Computed values

Nickel hopping between interstitial positions in WN (tungsten mononitride) (#221) was studied in DFT-r2SCAN, where its Bader charge of Ni (in the lowest state) equals 1.04 e, its magnetic moment of Ni (in the lowest state) equals 1.35 μB, its relaxation volume (in the lowest state) equals 6.7 Å³ and its shortest Ni-N distance (in the lowest state) equals 2.05 Å.